SevenNet-0 (machine-learned potential) predicts that tetragonal AlInP2 (space group P-4m2, #115) (at p = 1 GPa) (remark: without LO-TO splitting) has a maximum zone-center phonon frequency (no LO-TO splitting) of 395 cm-1.